| Formula | Space group | Method | Formation energy per atom [eV per atom] |
|---|---|---|---|
| Cm2Ta2O7Cl2 | C2/m, no. 12 | r2SCAN | -3.2 |
| Mg6ZnGa5 | Cmmm, no. 65 | r2SCAN | -0.1 |
| RbKNaBP2 | C2/m, no. 12 | r2SCAN+rVV10 | -0.5 |
| Zr3Co2 | Immm, no. 71 | r2SCAN | -0.1 |